Calculated properties

r2SCAN meta-GGA run on triclinic Ga3V8Mo4S24 (P1, triclinic) finished: magnetic moment = 0.18 μB per atom